Calculated properties

(40-41)-oriented rhombohedral Y3As5O12 surface (R3)
functional: r2SCAN
remark: perhaps lowered by a distortion
E_surf: 0.8 J/m²

LiCuO2 (P-1), (100) surface
functional: r²SCAN+U+rVV10
E_surf: 0.5 J/m²

(001)-oriented monoclinic MgNiPt5Au3 surface (C2/m)
functional: r2SCAN
E_surf: 0.9 J/m²

(001)-oriented monoclinic KCr2O4 surface (P2_1/m)
functional: r²SCAN+U
E_surf: 0.5 J/m²

(113)-oriented tetragonal Ti2Ni4Pd5Al surface (P4/mmm), no spin
functional: LDA
E_surf: 2.3 J/m²

(121)-oriented tetragonal RhPt4 surface (I4/m)
functional: r2SCAN
E_surf: 1.8 J/m²

(101)-oriented tetragonal AgO surface (I4_1/a)
functional: r2SCAN
remark: may be polar
E_surf: 1.0 J/m²

(210)-oriented orthorhombic BaLaTi2O5N surface (Pmc2_1)
functional: r2SCAN
E_surf: 1.1 J/m²